First-principles data

formula  system  method  remark  result
interstitial H in amorphous In-Ga-Zn oxide (In:Ga:Zn = 10:1:1)  177-atom sample no. 1  r²SCAN  a learned potential made the glass; not checked against measurements; the RPA puts such levels lower in energy  conduction band minimum minus the (+1/-1) transition level from the lowest formation energy over sites in each charge state (only the hydride included for -1) -1.47 eV
amorphous indium gallium oxide (1:2 In:Ga) with one O replaced by F  at an O site originally bonded to Ga at 1.83 Å, In at 2.06 Å, In at 2.15 Å  HSE06 (relaxed in HSE06)  a learned potential made the glass; not checked against measurements; one site in one model  E_c − ε(−/+) 0.02 eV